Crystal, System, Theory, Remark, Result
hydroxylated rutile SnO2(110) with terminal and bridging OH at 4.7 and 4.7 per nm² respectively, "reaction O-H* + Ru(tmm)(CO)3 → O-Ru(CO)3(tmm·H)* (Ru(tmm)(CO)3 = tricarbonyl(trimethylenemethane)ruthenium), A = 1.29 nm², P = 10 Pa", transition-state theory on optB88-vdW//r2SCAN+rVV10, r2SCAN+rVV10 missed its lab check on sticking probabilities; a lower path may exist; other bonds change too; sensitive to the slab's thickness, "Arrhenius activation energy of the reaction from the adsorbed state at 250 °C 1.06 eV; log10 k_fwd (k_fwd in s⁻¹, adsorbed reactant) at 250 °C 2.0; log10(k_rev/s⁻¹) at 250 °C 4.8; log10 of the forward turnover frequency in s⁻¹ at 250 °C, neglecting the reverse reaction -5.6"
clean W(110) surface, "reaction [C6H6N]* + MoCp2H2 → H* + [C6H6N]MoH(C5H5)2* (MoCp2H2 = bis(cyclopentadienyl)dihydridomolybdenum) at a full inhibitor layer of aniline (bound by aniline → C6H6N* + ½ H2; 2.7 per nm²), 1.48 nm² supercell", r2SCAN+rVV10, "not checked against measurements; from a constrained structure, not a true saddle; the true top may be higher", apparent barrier (transition state vs. separated reactants) 0.85 eV; transition-state energy relative to the adsorbed state 1.76 eV
a-Si3N4 with 4.3 NH2/nm² and 4.3 NH/nm², "reaction N-H* + Hf(NMe2)4 → N-Hf(NMe2)3* + HNMe2 (Hf(NMe2)4 = tetrakis(dimethylamido)hafnium) at a full inhibitor layer of 1,2-ethanedithiol (bound by ethanedithiol + NH2* → C2H5S2* + NH3; 3.4 per nm²), A = 1.16 nm², P = 10 Pa", transition-state theory on r2SCAN+rVV10, not checked against measurements; an unconfirmed saddle; its edge-sharing tetrahedra may be unusually reactive; one patch of a glass that a learned potential made; the reference layer relaxed to a lower form; the separated products may be too high; the slab has a lower form; with estimated vibrations, "log10 of the site-normalised net rate (s⁻¹) at 150 °C, parallel reactions not considered -22.2; log10 of the site-normalised net rate (s⁻¹) at 250 °C, parallel reactions not considered -19.3; log10 of the site-normalised net rate (s⁻¹) at 350 °C, parallel reactions not considered -17.2"
clean Cu(111) surface, "reaction [C4H9S]* + Ru(PhEt)(Et-chd) → [C4H9S]Ru(PhEt)* + Et-chd (Ru(PhEt)(Et-chd) = (1-ethyl-1,4-cyclohexadiene)(ethylbenzene)ruthenium) at a full inhibitor layer of butanethiol (bound by BuSH → C4H9S* + ½ H2; 6.1 per nm²), less one molecule per cell,, A = 1.48 nm², P = 10 Pa", transition-state theory on rev-vdW-DF2//r2SCAN+rVV10, "not checked against measurements; from a constrained structure, not a true saddle; its electronic state is in doubt; the final products' energy is unknown; with estimated vibrations", "log10 of the site-normalised net rate (s⁻¹) at 150 °C, parallel reactions not considered -42.5; log10 of the site-normalised net rate (s⁻¹) at 250 °C, parallel reactions not considered -34.3; log10 of the site-normalised net rate (s⁻¹) at 350 °C, parallel reactions not considered -28.7"
amorphous HfO2 with 6.7 OH per 100 Å² of surface, "reaction O-H* + ZrCp(NMe2)3 → O-Zr(C5H5)(NMe2)2* + HNMe2 (ZrCp(NMe2)3 = (cyclopentadienyl)tris(dimethylamido)zirconium) at a full inhibitor layer of butanethiol (bound by BuSH + OH* → C4H9S* + H2O; 3.3 per nm²), less one molecule per cell,, 1.19 nm² supercell", optB88-vdW//r2SCAN+rVV10, not checked against measurements; an unconfirmed saddle; one patch of a glass that a learned potential made, apparent barrier (transition state vs. separated reactants) -0.82 eV; transition-state energy relative to the adsorbed state 0.46 eV
Mo(110) surface covered by half a monolayer of oxygen on triply coordinated sites in a (2×1) pattern, "reaction Ru(tmm)(CO)3 → Ru(tmm)(CO)2* + CO* (Ru(tmm)(CO)3 = tricarbonyl(trimethylenemethane)ruthenium), 1.12 nm² supercell", optB88-vdW//r2SCAN+rVV10, "r2SCAN+rVV10 missed its lab check on barriers; a lower, reacted state exists", transition-state energy relative to the adsorbed state 0.30 eV
amorphous WO3 with 4.1 × 10¹⁴ OH/cm² (model of W native oxide), "bis(ethylbenzene)molybdenum adsorbed, A = 1.46 nm², P = 10 Pa", transition-state theory on r2SCAN+rVV10, not checked against measurements; an electron probably moves on adsorption; one patch of a glass that a learned potential made; the adsorbed molecule is an ion, "log₁₀ of the equilibrium fractional surface coverage of the undissociated molecule at 250 °C, reactions excluded 0.0"
"Si(100)-(2×1), with one H on each dimer atom, carrying the product of Ru(dmbd)(CO)3 → Ru(dmbd)(CO)2* + CO", "reaction Ru(dmbd)(CO)2* + H2 → Ru(dmbd)(CO)(H2)* + CO, 1.18 nm² supercell", rev-vdW-DF2//r2SCAN+rVV10, not checked against measurements; other bonds change too, "transition-state energy relative to the adsorbed state 1.91 eV; apparent barrier (transition state vs. separated reactants) 1.84 eV; energy of the adsorbed products relative to the separated reactants 1.75 eV; reaction energy to the fully separated products, referenced to the separated reactants 1.99 eV; ΔE_des (gaseous product) 0.23 eV"
bare Ir(111), "reaction MoF6 → MoF5* + F*, 1.02 nm² cell, gas at 10 Pa", transition-state theory on rev-vdW-DF2//r2SCAN+rVV10, this method missed its lab check on sticking probabilities; a higher saddle may lie on the way; the adsorbed molecule has a nearly broken bond; the saddle may be that of another motion, "Arrhenius activation energy of the reaction from the adsorbed state at 250 °C 0.21 eV; log10 k_fwd (k_fwd in s⁻¹, adsorbed reactant) at 250 °C 10.8; log10 of the forward turnover frequency in s⁻¹ at 250 °C, neglecting the reverse reaction 0.1"
"methylated amorphous SiO2 (a model of SiOCH), with 2.8 Si-CH3 and 1.4 OH per nm², carrying the product of O-H* + Mo(PhEt)2 → O-Mo(PhEt)(PhEt·H)*", "reaction Mo(PhEt)(PhEt·H)* + H2 → MoH(PhEt)(PhEt·H)* + H* (with that H on an atom that held the fragment), 1.45 nm² supercell", optB88-vdW//r2SCAN+rVV10, "not checked against measurements; a product has no bond to the surface, and might desorb; one patch of a glass that a learned potential made; other bonds change too; the precursor's own reaction is doubtful; the slab may have a lower form", energy of the adsorbed products relative to the separated reactants -0.12 eV
amorphous Al2O3 with 7.2 OH per nm², "reaction O-H* + MoO2(acac)2 → O-MoO2(acac)* + Hacac (MoO2(acac)2 = bis(acetylacetonato)dioxomolybdenum) at a full inhibitor layer of acetic acid (bound by AcOH + OH* → C2H3O2* + H2O; 5.4 per nm²), 1.11 nm² cell, gas at 10 Pa", transition-state theory on ωB97M-V//r2SCAN+rVV10, "not checked against measurements; crowded by its periodic images; one patch of a glass that a learned potential made; the inhibitors move aside, over an unknown barrier; the reference layer relaxed to a lower form; the slab has a lower form; with estimated vibrations", "Arrhenius activation energy of the reaction from the adsorbed state at 250 °C 2.71 eV; log10 k_fwd (k_fwd in s⁻¹, adsorbed reactant) at 250 °C -16.0"
"TiN (100), bare", "Mo(CO)6 adsorbed on a full inhibitor layer of hexanethiol (bound by HexSH → C6H13S* + ½ H2; 5.6 per nm²), 1.78 nm² supercell", r2SCAN+rVV10, not checked against measurements; its electronic state is in doubt, E_ads of the molecule (negative = bound) -0.31 eV